Computed values

formula; symmetry; system; theory; remark; result
non-crystalline In–Ga–Zn oxide with [In]:[Ga]:[Zn] = 1:2:1; -; "O atom (bonded to 2 In and 1 Ga; 3.72 Å from the defect) at interstitial H (charge -1; as a hydroxyl; nearest metals Ga at 2.2 Å, Zn at 2.4 Å, Zn at 2.5 Å, Ga at 2.5 Å and Zn at 2.6 Å)"; r²SCAN; "such values missed their lab check; a learned potential made the glass; metals trap two of the electrons, and in HSE06 such forms are almost never as stable as charge +1; includes a lasting rearrangement of the glass"; "electric quadrupole coupling constant C_Q of the O-17 nucleus 5.08 MHz; electric field gradient asymmetry parameter 0.28"
added In atom in a-Ta39Al14N47; -; relaxed from the largest voids, mean over sites; PBEsol on r²SCAN geometries; "not checked against measurements; a learned potential made the glass"; E_sol (ref. bulk In) 2.43 eV
HfZrO4; Pc; C on O's site next to W on Hf's site, an ordered alloy, in its lowest form at each charge; r²SCAN; not checked against measurements; "lowest eigenvalue of the elastic dipole tensor in charge state -2, with the Fermi level at the VBM (positive for lattice expansion) 3.5 eV; elastic dipole tensor, middle principal component, q = -2, EF at VBM, positive if the defect expands the lattice 10.4 eV; largest principal elastic dipole component, q = -2, Fermi level referenced to and set at the VBM (positive sign for lattice dilation) 16.6 eV"
W on Si's site near the interface of pseudomorphic Si0.75Ge0.25 on Si(001); -; 2.1 Å into the Si0.75Ge0.25 from interface 1, at a site bonded to 4 Si; TASK; "one site in one model; shallow levels aren't counted"; "q(EF = E_VBM), Si0.75Ge0.25 0.00 e; equilibrium charge state with EF at the conduction band edge of Si0.75Ge0.25 -1 e"
O3 adsorbed on C2H5-precovered Ru(10-15) with 5.9 C2H5 per nm²; -; 1.35 nm² cell; rev-vdW-DF2; "includes a transfer of charge that depends on the cell, and is probably overstated; an adsorbed state may be short-lived; only a state on top of the layer, and a chemisorbed one may have been missed; it may split as it lands; the layer has a lower arrangement that the search missed; the search may have missed a lower arrangement of the layer"; maximum O–O bond distance in the adsorbate 1.33 Å
C2H6/monolayer WS2, freestanding; -; coverage 0.72 per nm², intact; r²SCAN+rVV10; -; "nearest nonbonded approach of adsorbate H to surface S 3.00 Å; largest change in carbon-hydrogen bond length on adsorption 0.002 Å; largest Δr(C–C) upon adsorption -0.001 Å"
baddeleyite-type HfO2; -; C–Ta complex (C_O–Ta_Hf), charge +2, spin 1/2, on the O site with 3 Hf at a mean 2.08 Å, about C1 symmetry, nucleus: Ta with 6 O at 1.98 to 2.19 Å and 1 C at 2.05 Å, part of the defect, 2.05 Å from the atom with the most spin; HSE06; "transition-metal guests' couplings missed their lab check; much of the isotropic part may be the PAW potential's error; the PAW potential made test molecules' isotropic parts too large; the orbital term is left out, and may be large; the isotropic part lacks core polarization; in a test radical the isotropic part was over 25% off the all-electron value"; isotropic hyperfine coupling constant of ¹⁸¹Ta -4.58 MHz
wurtzite GaN; -; Cd–F complex (Cd_Ga–F_i), in its lowest form at each charge; r²SCAN; "the spin is unsure; not checked against measurements"; "acceptor ionization energy (0/-1) 0.10 eV; pressure coefficient of the (0/-1) transition level relative to the valence band maximum -21 meV/GPa; pressure derivative of the (0/-1) level depth below the conduction-band minimum 56 meV/GPa"
2H-AlN; -; Zn–Zn complex (Zn_Al–Zn_Al), in its lowest form at each charge; r²SCAN; not checked against measurements; "relaxation volume ΔV_rel of the 0 charge state 6.4 Å^3; formation energy sensitivity to equibiaxial tensile strain in the (001) plane for the defect with charge 0, ∂E_form/∂ε -151 meV/%; rate of change of the formation energy with uniaxial-stress tensile strain along [100], q = 0, lowest value over orientations -90 meV/%; dE_f/dε for uniaxial stress ∥ [100] (ε > 0 in tension, q = 0, max. over orientations) -36 meV/%"
pristine RuAl(110); -; ordered monolayer of the phosphonic acid C6H7O3P (R-PO(OH)2 → RPO3* + H2, R = phenyl), 3.19 molecules per nm², 2 per cell; rev-vdW-DF2; "this kind of calculation missed its lab check; r2SCAN+rVV10's magnetism here may be an artefact; the molecules pull a cation off the surface, and may etch it"; molecular layer thickness, taken as the vertical distance from the uncoated surface's top atom to the layer's top atom, H not counted 6.7 Å
CH3CH(CH3)OH adsorbed on CH2CHCH2-precovered Ir(111) with 2.9 CH2CHCH2 per nm²; -; 1.03 nm² cell; rev-vdW-DF2; the layer rearranges into a higher form than its reference, and a lower one may exist; "shortest O–Ir bond length between adsorbate and surface 2.32 Å; maximum C–C bond distance in the adsorbate 1.52 Å; intramolecular C–O bond length of the adsorbed species 1.47 Å"
bare Ta(110) substrate; -; ordered monolayer of the sulfonic acid C6H6O3S (R-SO3H → RSO3* + ½ H2, R = phenyl), 3.72 molecules per nm², 2 per cell; r²SCAN+rVV10 on rev-vdW-DF2 geometries; not checked against measurements; work function Φ of the uncoated substrate 5.02 eV
sinoite (Si2N2O); -; N-on-O antisite defect, net spin 2 μB at charge +1 and 1 μB at charge 0, in a metastable form at charge 0; r²SCAN; "one charge would lose its carrier to a band; such energies were too low in their lab check"; "Eem for electron capture at q = +1 (vertical, if radiative) 5.08 eV; vertical optical transition energy for hole ionization at q = +1 0.55 eV"
bare 4H-SiC(11-20); -; "C atom (in CH3; bonded to 3 H, and to Si of the surface) of reacted GaMe3 (split into C2H6Ga (on C) and CH3 (on Si)), coverage 0.93 per nm²"; PBEsol ΔSCF on r²SCAN+rVV10 geometries; "not checked against measurements; other products may be lower"; EB(C 1s) − EB(C 1s, C bonded to 3 H and Ga in gas-phase GaMe3) -0.90 eV
an extra In atom in densified amorphous SiO2; -; charge +1, mean over cells' lowest sites; r²SCAN; "this method missed its lab check; the glass is a bond-switching model"; separation of the indium atom from its closest neighbor 2.70 Å
zinc-blende GaAs; -; substitutional Ir impurity at the Ga site, charge +1, 1 unpaired electron; r²SCAN; rough, as its electronic state depends on the k-points; "on-site spring constant k_min of iridium in the most compliant direction 15.6 eV/Å²; on-site force constant of Ir along the intermediate principal axis 16.0 eV/Å²; maximum principal value of the onsite force-constant tensor Φii of the iridium atom 16.0 eV/Å²"
substitutional C on an O site with added H near the amorphous HfO2/amorphous InGa3Zn2O8 interface; -; 1.9 Å into the amorphous InGa3Zn2O8 from interface 1; HISS; "one site in one model; the glass itself may hold the carrier; the passivant doesn't stay bonded at the defect; includes a wider rearrangement of the stack; an unsure charge correction; its depth differs with its charge; the same calculation in HSE06 missed its lab check"; (+7/+5) charge transition level above the VBM of amorphous InGa3Zn2O8 3.20 eV
non-crystalline In–Ga–Zn oxide with [In]:[Ga]:[Zn] = 1:3:6; -; "O atom (neighbours Zn at 2.00 Å (which has 4 O), Zn at 2.04 Å (5 O), In at 2.28 Å (5 O), Zn at 2.37 Å (4 O), In at 2.53 Å (5 O); 2.25 Å from the defect) at an O vacancy with one H 2.8 Å away (charge 0; as H on metal; the missing O was bonded to 2 In, 1 Ga and 1 Zn; the metals nearest to the vacant site are In at 1.2 Å, Zn at 1.9 Å, Ga at 2.5 Å, In at 3.2 Å and Zn at 3.4 Å)"; HSE06 on r²SCAN geometries; "not checked against measurements; a learned potential made the glass; it may ionize in a larger cell; this form is never the stable one in HSE06"; "¹⁷O Fermi contact term -135 MHz; oxygen-17 principal hyperfine parameter A of smallest magnitude -121 MHz; intermediate-magnitude principal value of the ¹⁷O hyperfine tensor -121 MHz; ¹⁷O HFC tensor principal value of greatest magnitude -165 MHz"
Ca,Mo-codoped polar orthorhombic ZrO2 (Pca2₁) with 6.25% Ca and 6.25% Mo on the cation sites; -; stress-free, one quasi-random Zr28Ca2Mo2O64 cell, uniform polarization reversal with the polar and spacer layers swapping roles; r²SCAN; "the same calculation in r2SCAN+rVV10 missed its lab check; real films switch at far lower fields"; "intrinsic coercive field from the maximum slope of the switching path, forward 6.6 MV/cm; intrinsic coercive field from the maximum slope of the switching path, backward 6.3 MV/cm"
a single Bi adatom at a close-packed step of Pt(100); -; -; transition-state theory on PBEsol with r²SCAN+rVV10's prefactor; "the same calculation in r2SCAN+rVV10 missed its lab check on barriers; the prefactor is assumed, and may be tenfold off"; "interlayer mass-transport rate per path, exchange mechanism, downward, at 25 °C 1.3e-13 s⁻¹; interlayer mass-transport rate per path, exchange mechanism, downward, at 100 °C 1.4e-08 s⁻¹; interlayer mass-transport rate per path, exchange mechanism, downward, at 250 °C 0.0083 s⁻¹; interlayer mass-transport rate per path, exchange mechanism, downward, at 400 °C 13 s⁻¹"
InGaZnO4:V (R3m, 11.1% substitution on the Zn site, [V] = 1.4×10²¹ cm⁻³); -; crystal with Ga and Zn in separate layers, periodic array of neutral dopants, at the undoped r2SCAN lattice, no spin-orbit coupling; TASK on r²SCAN geometries; not checked against measurements; Fermi level relative to the conduction band minimum 1.192 eV
ring-opening step cyclo[C(CHCH)CHCHCHCH]* -> CHCHCHCHCCHCH* on the Rh(100) surface; -; -; rev-vdW-DF2; this method missed its lab check; reaction barrier measured from the adsorbed reactant 1.03 eV
gas-phase ligand exchange between SiF(CH3)3 and Al(CH3)3 to form Si(CH3)4 and Al(CH3)2F; -; -; transition-state theory with Eckart tunneling on ωB97M-V//ωB97X-D3(BJ); not checked against measurements; "log10 of the high-pressure-limit rate constant (cm³ molecule⁻¹ s⁻¹) at 100 °C -24.8; log10 of the high-pressure-limit rate constant (cm³ molecule⁻¹ s⁻¹) at 200 °C -22.7; log10 of the high-pressure-limit rate constant (cm³ molecule⁻¹ s⁻¹) at 300 °C -21.3; log10 of the high-pressure-limit rate constant (cm³ molecule⁻¹ s⁻¹) at 400 °C -20.3"
near-interfacial V_Si center in a HfO2-on-Si(001) stack; -; 1.6 Å into the Si from interface 2, the lower (001) face of Si against HfO2, at a site bonded to 4 Si; HISS; "one site in one model; the defect moves or rebonds away from this site; includes a wider rearrangement of the stack; not converged with the cell's size; a charge may be bound only by the small cell; the same calculation in HSE06 missed its lab check"; +1/-1 CTL with respect to the VBM of Si 1.16 eV